RbLiSO3·2H2O (Cm, no. 8) by r²SCAN -> electron density of states mass 2.9 m_e, effective density of conduction states at 300 K 1.2e+20 per cm³, distance to the next conduction band 0.72 eV, hole mass 5.1 m_e, hole density of states mass 8.8 m_e, effective density of valence states at 300 K 6.5e+20 per cm³
Tl2VBr5Cl (I4mm, no. 107) by r2SCAN+U+rVV10 -> distance to the next valence band of its spin 0.00 eV